* COS on clean NiAl(110), not dissociated, surface concentration 1.08E14 cm-2: r2SCAN+rVV10 (remark: at best metastable, as a reacted form is lower in r2SCAN+rVV10) shortest bond from adsorbate S to surface Ni 2.36 Å, shortest bond from adsorbate S to surface Al 2.35 Å, shortest bond from adsorbate C to surface Ni 1.89 Å, shortest bond from adsorbate O to surface Al 1.86 Å, largest change in S-C bond length on adsorption 0.220 Å, largest change in C-O bond length on adsorption 0.142 Å